Relaxed structures from a DFT study of B on Ga's site at the threading screw (c-type) dislocation in GaN (P63mc)

They can include metastable forms and reference structures, such as a clean host or a free molecule. Learned potentials proposed many of the starting structures, and made any amorphous part.

The defect in the dipole's cell (BGa335N336, charge +2, net moment 2 μB), relaxed in r2SCAN:
672
Lattice="17.5781 -19.2567 2.5678 20.6375 19.2567 -2.5087 0 0 10.3674" pbc="T T T"
N 15.378 13.316 -1.402
N 16.964 10.545 -1.343
N 23.313 10.561 -1.299
N 24.897 13.325 -1.286
N 20.137 10.557 -1.243
N 18.543 13.321 -1.189
N 21.722 13.324 -1.157
N 23.295 16.09 -0.983
Ga 13.753 8.711 -0.923
Ga 26.516 8.729 -0.876
N 20.117 16.086 -0.941
Ga 15.345 11.466 -0.809
Ga 15.348 5.96 -0.662
Ga 24.913 5.986 -0.664
Ga 16.941 8.713 -0.687
Ga 23.326 8.727 -0.662
Ga 24.923 11.473 -0.726
Ga 20.133 8.722 -0.597
Ga 18.534 11.466 -0.62
Ga 21.729 11.47 -0.594
Ga 16.931 14.215 -0.571
Ga 18.539 5.97 -0.511
Ga 21.727 5.98 -0.51
Ga 20.126 14.213 -0.457
Ga 23.32 14.217 -0.503
Ga 16.953 3.219 -0.331
Ga 20.136 3.227 -0.281
Ga 23.308 3.24 -0.341
N 4.263 3.235 -0.242
Ga 18.519 16.953 -0.229
Ga 21.705 16.961 -0.216
Ga 12.213 0.477 0
Ga 15.387 0.471 -0.019
Ga 18.565 0.472 -0.003
Ga 21.735 0.48 0.007
Ga 24.89 0.505 -0.013
N 32.827 3.226 -0.007
N 7.504 3.226 0.072
Ga 2.644 2.285 0.241
N 9.307 0.32 0.28
Ga 23.376 -2.27 0.369
Ga 5.835 2.282 0.367
Ga 34.482 2.253 0.396
Ga 13.83 -2.286 0.468
N 9.054 5.954 0.505
N 31.226 5.954 0.503
Ga 26.565 -2.267 0.595
N 10.621 8.71 0.69
N 29.657 8.724 0.749
Ga 24.975 -5.023 0.768
N 8.958 -3.157 0.776
Ga 31.286 2.449 0.769
N 10.733 3.219 0.819
N 29.543 3.235 0.767
N 7.433 -5.933 0.924
Ga 12.248 -5.04 0.898
Ga 10.652 -2.275 0.906
Ga 9.052 2.397 0.88
Ga 7.398 5.038 0.878
Ga 32.896 5.045 0.867
N 12.222 5.952 0.971
N 28.058 5.971 0.96
N 13.794 8.707 1.033
Ga 10.653 -7.782 1.142
Ga 26.569 -7.778 1.068
N 31.372 -3.147 1.124
Ga 8.987 7.788 1.146
N 26.484 8.731 1.079
N 15.39 11.455 1.146
Ga 28.156 -4.996 1.162
N 24.9 11.496 1.229
N 5.818 -3.17 1.323
N 15.373 5.93 1.295
N 24.9 5.954 1.29
N 16.964 8.698 1.267
N 23.313 8.721 1.292
N 18.552 11.474 1.334
Ga 29.741 -7.78 1.434
Ga 9.067 -5 1.362
N 13.799 3.148 1.433
N 26.484 3.17 1.36
Ga 10.585 5.042 1.392
Ga 29.701 5.075 1.395
N 18.55 5.94 1.443
N 21.727 5.95 1.444
N 20.137 8.712 1.356
N 21.725 11.482 1.359
N 16.972 14.241 1.383
Ga 7.479 -7.78 1.504
N 34.517 -3.16 1.524
Ga 29.737 -2.194 1.51
Ga 12.166 7.799 1.532
N 20.138 14.24 1.496
N 23.31 14.251 1.451
N 16.968 3.171 1.625
N 23.324 3.183 1.615
Ga 28.109 7.815 1.568
Ga 13.757 10.547 1.637
Ga 31.325 -5.021 1.662
N 7.178 -0.382 1.691
N 28.259 0.362 1.696
N 20.147 3.182 1.675
Ga 26.52 10.567 1.725
N 18.548 16.994 1.723
N 21.714 17 1.738
Ga 5.876 -5.041 1.791
N 4.173 -0.397 1.817
N 32.861 -0.362 1.839
Ga 26.517 5.056 1.84
Ga 15.348 7.794 1.835
Ga 15.365 13.268 1.832
Ga 7.401 -2.278 1.897
N 1.03 -0.412 1.863
N 36.068 -0.412 1.942
N 15.403 0.402 1.939
N 24.967 0.412 1.943
Ga 28.095 2.283 1.898
Ga 13.756 5.042 1.866
Ga 24.925 7.812 1.858
Ga 16.948 10.538 1.888
Ga 23.33 10.56 1.931
Ga 24.926 13.315 1.942
N 29.579 -0.261 2.003
N 12.242 0.321 1.964
N 18.579 0.421 1.953
N 21.765 0.425 1.963
Ga 18.542 7.798 1.995
Ga 21.733 7.808 2.003
Ga 20.136 10.553 1.988
Ga 18.538 13.296 2.041
Ga 32.899 -2.285 2.147
Ga 12.225 2.255 2.05
Ga 16.949 5.049 2.094
Ga 23.328 5.061 2.089
Ga 21.731 13.302 2.072
Ga 4.247 -2.287 2.199
N 2.633 2.346 2.196
Ga 20.14 5.055 2.161
Ga 23.32 16.052 2.245
N 15.412 -16.028 2.318
N 18.625 -16.024 2.258
N 17.006 -2.335 2.267
N 20.199 -2.327 2.25
N 23.404 -2.326 2.327
Ga 8.783 0.36 2.31
Ga 15.381 2.297 2.312
Ga 24.92 2.31 2.288
N 5.82 2.369 2.316
Ga 20.127 16.04 2.288
N 13.826 -2.351 2.421
Ga 18.558 2.303 2.391
Ga 21.739 2.309 2.392
N 34.456 2.335 2.353
N 17.01 -13.289 2.505
N 20.221 -13.287 2.511
N 18.606 -5.072 2.474
N 21.806 -5.066 2.521
N 18.611 -10.55 2.603
N 17.007 -7.814 2.623
N 20.211 -7.809 2.608
N 15.41 -5.079 2.574
N 26.636 -2.366 2.565
Ga 2.605 0.458 2.6
Ga 5.71 0.469 2.604
N 13.799 -13.291 2.652
N 23.433 -13.292 2.693
N 15.404 -10.554 2.682
N 21.819 -10.549 2.679
N 23.411 -7.804 2.744
N 25.003 -5.058 2.722
Ga 13.852 -0.454 2.744
Ga 17 -0.452 2.691
Ga 26.544 -0.463 2.719
Ga 20.171 -0.447 2.693
Ga 23.353 -0.44 2.719
Ga 34.477 0.433 2.703
Ga 31.369 0.548 2.673
Ga 37.662 0.45 2.679
N 31.259 2.437 2.703
Ga 17.033 -16.976 2.812
N 13.807 -7.815 2.792
N 8.984 2.227 2.849
N 7.438 5.041 2.832
N 32.859 5.08 2.817
N 25.018 -10.551 2.91
N 12.2 -10.544 2.915
N 12.221 -5.079 2.852
N 10.666 -2.364 2.876
N 26.6 -7.8 3.023
Ga 18.608 -3.204 2.967
Ga 21.791 -3.195 3.002
Ga 4.211 3.211 2.984
Ga 15.431 -14.227 3.13
Ga 18.617 -14.221 3.063
N 10.609 -7.774 3.1
N 28.198 -5.072 3.117
Ga 15.438 -3.211 3.055
Ga 10.807 -0.5 3.081
N 9.035 7.768 3.105
Ga 21.8 -14.221 3.151
Ga 17.021 -11.471 3.237
Ga 20.206 -11.466 3.238
Ga 17.023 -5.963 3.194
Ga 20.203 -5.955 3.172
Ga 24.984 -3.18 3.171
Ga 15.43 -8.72 3.337
Ga 18.613 -8.714 3.25
Ga 21.796 -8.709 3.315
Ga 23.383 -5.948 3.298
N 9.012 -4.983 3.324
Ga 12.294 -3.23 3.344
Ga 7.381 3.168 3.291
Ga 32.923 3.209 3.263
N 29.64 5.028 3.338
Ga 13.835 -11.468 3.39
Ga 23.387 -11.466 3.399
N 29.786 -7.791 3.391
Ga 13.848 -5.972 3.375
N 10.633 4.977 3.356
Ga 24.973 -8.71 3.528
N 7.436 -7.757 3.462
N 29.912 -2.481 3.46
N 12.207 7.762 3.49
N 28.07 7.79 3.523
Ga 12.24 -8.708 3.571
Ga 26.553 -5.956 3.587
N 31.415 -5.071 3.615
N 13.792 10.541 3.594
Ga 10.655 -11.465 3.696
Ga 10.653 -5.938 3.725
N 5.847 -4.981 3.749
Ga 28.178 -3.25 3.674
Ga 8.984 5.933 3.731
Ga 31.307 5.946 3.731
N 26.488 10.56 3.68
N 27.974 2.281 3.839
N 13.799 4.995 3.824
N 26.463 5.046 3.792
N 15.377 7.774 3.79
N 24.895 7.802 3.812
N 16.962 10.548 3.841
N 15.373 13.321 3.785
Ga 9.065 -8.698 3.909
Ga 28.151 -8.706 3.859
N 7.428 -2.162 3.857
N 18.55 7.787 3.948
Ga 10.575 8.709 3.917
N 20.134 10.561 3.941
N 23.311 10.563 3.885
N 24.895 13.325 3.898
Ga 29.749 -5.961 4.016
Ga 9.066 -3.166 3.989
N 12.253 2.19 3.999
Ga 10.609 3.173 4.043
Ga 29.66 3.21 3.969
N 16.966 5.017 4.048
N 23.303 5.041 4.042
N 21.722 7.798 3.956
Ga 29.707 8.715 3.978
N 18.536 13.332 3.995
N 21.719 13.326 4.027
N 32.984 -2.239 4.102
Ga 29.699 -0.702 4.082
N 20.136 5.031 4.114
Ga 7.477 -5.934 4.151
N 4.256 -2.235 4.154
N 24.87 2.284 4.238
Ga 12.164 5.95 4.199
Ga 28.106 5.974 4.194
N 20.112 16.088 4.244
N 23.293 16.091 4.201
N 15.383 2.25 4.266
N 18.554 2.267 4.345
N 21.72 2.277 4.345
Ga 13.753 8.713 4.261
Ga 26.519 8.726 4.309
Ga 31.391 -3.292 4.373
Ga 15.344 11.469 4.377
N 5.843 0.535 4.534
Ga 15.349 5.963 4.523
Ga 24.914 5.99 4.519
Ga 16.941 8.716 4.497
Ga 23.325 8.729 4.522
Ga 24.923 11.472 4.458
Ga 5.891 -3.181 4.551
N 16.964 -0.49 4.645
N 20.143 -0.483 4.646
N 31.288 0.375 4.639
N 2.647 0.499 4.552
N 37.674 0.489 4.632
Ga 26.489 3.264 4.59
Ga 20.131 8.725 4.586
Ga 18.531 11.473 4.563
Ga 21.728 11.472 4.589
Ga 16.923 14.236 4.606
Ga 34.514 -3.215 4.749
N 13.758 -0.501 4.699
N 23.291 -0.481 4.67
N 26.354 -0.498 4.667
N 34.478 0.469 4.671
Ga 13.759 3.214 4.661
Ga 18.539 5.972 4.673
Ga 21.726 5.983 4.674
Ga 20.124 14.215 4.728
Ga 23.319 14.218 4.68
N 17.02 -16.921 4.766
Ga 27.948 0.51 4.834
Ga 23.312 3.246 4.841
N 18.588 -3.229 4.922
Ga 7.478 -0.407 4.934
N 4.258 3.24 4.941
Ga 16.954 3.22 4.853
Ga 20.136 3.23 4.903
N 18.613 -14.178 5.017
N 15.381 -3.232 5.011
N 21.791 -3.226 4.958
N 10.427 -0.353 5.038
Ga 18.514 16.959 4.953
Ga 21.704 16.962 4.967
N 15.412 -14.183 5.084
N 21.812 -14.172 5.104
N 16.999 -5.969 5.148
N 20.206 -5.967 5.126
N 24.995 -3.224 5.13
Ga 1.058 -0.465 5.091
Ga 4.251 -0.455 5.054
Ga 32.874 -0.49 5.138
N 17.009 -11.445 5.19
N 20.213 -11.441 5.19
N 18.608 -8.706 5.203
Ga 36.089 -0.48 5.154
Ga 12.195 0.485 5.206
Ga 15.379 0.472 5.169
Ga 18.556 0.472 5.181
Ga 21.718 0.483 5.189
Ga 24.851 0.51 5.159
N 32.835 3.187 5.192
N 13.808 -11.447 5.345
N 15.403 -8.708 5.291
N 21.815 -8.709 5.269
N 13.79 -5.965 5.331
N 23.411 -5.967 5.254
N 12.154 -3.204 5.306
N 7.497 3.229 5.254
N 23.418 -11.457 5.354
N 9.242 0.418 5.404
Ga 2.641 2.287 5.424
Ga 15.436 -16.063 5.536
Ga 18.615 -16.051 5.485
N 12.198 -8.709 5.527
N 25.015 -8.719 5.485
N 26.61 -5.963 5.547
Ga 16.999 -2.285 5.497
Ga 20.183 -2.281 5.478
N 28.207 -3.198 5.625
Ga 23.363 -2.268 5.552
Ga 5.826 2.288 5.554
Ga 34.489 2.262 5.587
Ga 17.022 -13.303 5.734
Ga 20.202 -13.296 5.741
N 10.61 -11.471 5.652
N 10.587 -5.942 5.684
Ga 18.605 -5.038 5.704
Ga 13.819 -2.284 5.652
N 31.24 5.947 5.685
N 9.056 5.953 5.689
Ga 18.612 -10.546 5.833
N 28.199 -8.72 5.816
Ga 20.203 -7.791 5.838
Ga 15.422 -5.041 5.804
Ga 21.79 -5.033 5.75
Ga 26.535 -2.248 5.769
Ga 31.336 2.057 5.823
Ga 13.848 -13.3 5.891
Ga 23.386 -13.307 5.919
Ga 15.429 -10.549 5.914
Ga 21.797 -10.546 5.908
N 9.02 -8.707 5.865
Ga 17.018 -7.794 5.854
Ga 24.968 -5.025 5.949
N 29.677 3.135 5.928
N 10.621 8.712 5.873
N 29.664 8.716 5.934
Ga 13.833 -7.796 6.021
Ga 23.387 -7.789 5.974
N 29.789 -5.94 5.975
N 8.943 -3.152 5.963
N 10.737 3.218 6.015
Ga 32.879 4.985 6.034
Ga 24.98 -10.552 6.14
Ga 12.244 -10.549 6.144
N 7.429 -5.932 6.107
Ga 12.241 -5.032 6.082
Ga 10.631 -2.27 6.119
Ga 9.045 2.398 6.073
Ga 7.396 5.04 6.062
N 28.089 5.935 6.148
N 12.223 5.953 6.155
N 13.793 8.71 6.217
Ga 10.652 -7.779 6.327
Ga 26.563 -7.785 6.253
N 31.374 -3.134 6.306
Ga 8.989 7.789 6.33
N 26.494 8.717 6.264
N 15.386 11.461 6.33
Ga 28.132 -5.015 6.353
N 24.903 11.488 6.413
Ga 9.061 -4.999 6.547
N 5.815 -3.17 6.508
N 26.512 3.165 6.542
Ga 29.739 4.98 6.52
N 15.371 5.929 6.479
N 24.909 5.948 6.475
N 16.962 8.699 6.451
N 20.138 8.71 6.539
N 23.317 8.717 6.476
N 18.554 11.468 6.516
N 21.727 11.479 6.543
Ga 29.74 -7.779 6.617
Ga 29.682 -2.264 6.631
N 13.797 3.142 6.622
Ga 10.586 5.042 6.583
N 18.55 5.94 6.627
N 21.729 5.949 6.628
N 16.982 14.225 6.558
N 23.312 14.248 6.635
Ga 7.478 -7.778 6.688
N 34.49 -3.125 6.708
Ga 12.166 7.8 6.716
Ga 28.123 7.789 6.741
N 20.14 14.237 6.681
N 28.141 0.367 6.809
N 16.968 3.171 6.81
N 23.328 3.185 6.797
Ga 13.755 10.55 6.822
Ga 31.323 -5.014 6.851
N 7.168 -0.382 6.868
N 20.147 3.183 6.859
Ga 26.524 10.556 6.906
N 18.554 16.994 6.907
N 21.72 17 6.921
Ga 5.874 -5.04 6.974
N 1.032 -0.412 7.046
N 4.172 -0.395 7.005
Ga 28.16 2.305 7.044
Ga 26.531 5.049 7.019
Ga 15.347 7.794 7.019
Ga 24.93 7.807 7.041
Ga 15.36 13.278 7.013
Ga 7.393 -2.265 7.085
N 36.078 -0.41 7.113
N 29.282 -0.324 7.12
N 15.4 0.397 7.124
N 18.575 0.421 7.137
N 21.753 0.428 7.147
N 24.935 0.419 7.125
Ga 13.755 5.038 7.051
Ga 16.946 10.54 7.071
Ga 23.332 10.557 7.114
Ga 24.928 13.309 7.125
N 32.798 -0.256 7.198
N 12.231 0.292 7.154
Ga 12.23 2.23 7.242
Ga 18.541 7.799 7.178
Ga 21.735 7.807 7.187
Ga 20.138 10.549 7.171
Ga 18.543 13.286 7.223
Ga 16.949 5.048 7.278
Ga 20.14 5.056 7.345
Ga 23.332 5.061 7.272
Ga 21.733 13.299 7.256
N 18.624 -16.024 7.439
Ga 4.246 -2.286 7.382
N 20.197 -2.326 7.434
Ga 32.878 -2.231 7.367
N 2.637 2.348 7.38
Ga 23.323 16.05 7.428
N 15.418 -16.034 7.49
N 17.007 -2.337 7.451
N 23.398 -2.323 7.511
Ga 8.803 0.347 7.5
Ga 15.382 2.292 7.497
Ga 24.931 2.317 7.462
N 5.816 2.371 7.504
N 34.52 2.356 7.539
Ga 20.134 16.039 7.47
N 13.828 -2.363 7.603
Ga 18.559 2.303 7.575
Ga 21.741 2.311 7.575
N 17.009 -13.293 7.688
N 20.22 -13.285 7.695
N 18.607 -5.074 7.658
N 21.806 -5.066 7.705
N 26.622 -2.332 7.747
N 31.537 1.991 7.693
N 13.793 -13.306 7.847
N 18.611 -10.551 7.786
N 17.007 -7.818 7.807
N 20.211 -7.81 7.792
N 15.413 -5.084 7.758
Ga 2.608 0.46 7.783
Ga 5.72 0.468 7.787
N 23.432 -13.289 7.875
N 15.402 -10.561 7.868
N 21.819 -10.548 7.863
N 23.413 -7.802 7.928
N 25.004 -5.054 7.904
Ga 13.842 -0.464 7.924
Ga 16.997 -0.454 7.874
Ga 26.461 -0.451 7.946
Ga 20.166 -0.447 7.878
Ga 23.333 -0.437 7.905
Ga 34.539 0.469 7.9
Ga 37.673 0.453 7.861
Ga 17.033 -16.976 7.994
N 13.81 -7.824 7.974
N 12.23 -5.098 8.034
N 8.969 2.262 8.037
N 32.833 5.027 7.995
N 7.429 5.057 8.016
N 12.201 -10.551 8.1
N 25.02 -10.547 8.095
N 10.681 -2.426 8.075
B 31.902 0.669 8.1
Ga 18.616 -14.222 8.246
N 26.604 -7.788 8.209
Ga 15.441 -3.215 8.238
Ga 18.608 -3.205 8.151
Ga 21.789 -3.195 8.186
Ga 4.211 3.213 8.168
Ga 15.43 -14.233 8.313
Ga 21.799 -14.217 8.334
N 10.611 -7.782 8.284
N 28.199 -5.03 8.314
Ga 10.717 -0.544 8.276
N 9.036 7.771 8.288
Ga 17.021 -11.474 8.42
Ga 20.206 -11.465 8.421
Ga 18.614 -8.715 8.434
Ga 17.024 -5.966 8.378
Ga 20.203 -5.955 8.355
Ga 24.983 -3.178 8.35
Ga 32.9 3.145 8.38
Ga 15.431 -8.728 8.521
Ga 21.797 -8.708 8.499
Ga 23.385 -5.945 8.481
N 9.011 -5.003 8.507
Ga 12.307 -3.251 8.535
Ga 7.38 3.182 8.465
N 10.631 4.979 8.542
N 29.64 5.005 8.494
Ga 13.831 -11.483 8.574
Ga 23.388 -11.463 8.583
N 7.437 -7.765 8.645
N 29.784 -7.784 8.573
Ga 13.853 -5.983 8.559
N 29.915 -2.392 8.589
Ga 24.977 -8.704 8.712
N 12.207 7.761 8.674
N 28.07 7.791 8.699
Ga 12.242 -8.716 8.754
Ga 26.559 -5.939 8.774
N 31.402 -5.051 8.801
N 13.792 10.539 8.777
Ga 10.658 -11.482 8.88
Ga 10.658 -5.947 8.907
N 5.848 -4.99 8.932
Ga 28.205 -3.191 8.865
Ga 8.981 5.936 8.913
Ga 31.302 5.925 8.91
N 26.489 10.56 8.862
Ga 28.151 -8.703 9.042
N 7.433 -2.186 9.043
Ga 29.877 -0.528 9.048
N 27.931 2.224 9
N 13.797 4.993 9.007
N 26.465 5.031 8.978
N 15.377 7.772 8.974
N 24.897 7.798 8.995
Ga 9.066 -8.706 9.092
N 18.551 7.785 9.131
N 21.724 7.796 9.14
Ga 10.575 8.709 9.101
Ga 29.745 -5.953 9.198
Ga 9.078 -3.187 9.162
N 12.241 2.182 9.188
Ga 10.571 3.154 9.188
N 16.966 5.016 9.232
N 23.304 5.036 9.225
Ga 29.708 8.711 9.16
Ga 7.477 -5.944 9.335
N 33.009 -2.298 9.293
N 4.26 -2.239 9.337
Ga 29.422 3.307 9.263
N 20.137 5.029 9.298
N 15.382 2.25 9.45
N 24.857 2.27 9.415
Ga 12.161 5.946 9.382
Ga 28.086 5.993 9.375
N 31.522 0.357 9.48
N 18.554 2.266 9.529
N 21.72 2.273 9.528
Ga 31.362 -3.263 9.55
Ga 5.892 -3.192 9.731
N 2.66 0.498 9.736
N 5.874 0.521 9.724
N 16.973 -0.491 9.829
N 20.155 -0.483 9.832
N 34.532 0.484 9.848
N 37.69 0.49 9.815
Ga 13.752 3.212 9.84
Ga 26.46 3.241 9.776
Ga 34.539 -3.249 9.933
N 13.775 -0.508 9.883
N 23.322 -0.48 9.857
N 26.443 -0.477 9.889
N 17.037 -16.919 9.95
N 18.594 -3.229 10.106
N 21.8 -3.224 10.142
Ga 7.513 -0.441 10.097
Ga 28.092 0.452 10.096
N 18.614 -14.175 10.201
N 15.389 -3.235 10.195
Ga 4.264 -0.459 10.234
N 15.418 -14.178 10.268
N 21.811 -14.169 10.288
N 17.001 -5.972 10.332
N 20.209 -5.966 10.309
N 25.015 -3.219 10.311
Ga 32.955 -0.555 10.251
Ga 1.07 -0.466 10.276
N 10.499 -0.432 10.264
N 17.01 -11.443 10.373
N 20.213 -11.439 10.374
N 18.609 -8.705 10.387
N 23.417 -5.963 10.437
Ga 36.113 -0.481 10.351
N 13.8 -11.465 10.53
N 23.416 -11.449 10.537
N 15.402 -8.716 10.476
N 21.816 -8.705 10.453
N 13.795 -5.974 10.516
N 12.177 -3.222 10.498
Ga 15.464 -16.05 10.728
Ga 18.624 -16.048 10.67
N 12.198 -8.717 10.712
N 25.019 -8.713 10.669
N 26.624 -5.948 10.732
Ga 17.005 -2.286 10.68
Ga 20.189 -2.281 10.662
N 10.608 -11.489 10.839
N 28.274 -3.153 10.825
Ga 17.023 -13.298 10.918
Ga 20.202 -13.293 10.924
N 10.592 -5.946 10.867
Ga 18.607 -5.039 10.888
Ga 21.793 -5.032 10.934
Ga 18.611 -10.544 11.017
N 9.022 -8.712 11.048
N 28.201 -8.719 11
Ga 17.017 -7.797 11.037
Ga 20.204 -7.789 11.022
Ga 15.425 -5.044 10.988
Ga 13.832 -13.326 11.06
Ga 23.382 -13.298 11.103
Ga 15.424 -10.558 11.095
Ga 21.796 -10.542 11.092
Ga 13.834 -7.802 11.205
Ga 23.389 -7.786 11.158
N 29.796 -5.945 11.155
Ga 12.241 -10.559 11.326
Ga 24.981 -10.547 11.322
